Calculated properties

wurtzite gallium nitride, Ge dopant on a N site, charge +1, spin 1, about C3v symmetry, nucleus: Ga with 4 N at 1.92 to 1.96 Å, 4.98 Å from the atom with the most spin, mean of 6 alike
functional: r²SCAN on HSE06 geometries
nuclear quadrupole coupling constant (NQCC) of gallium-69: -8.66 MHz
N↑ − N↓ in the atom's Voronoi cell: 0.008 electrons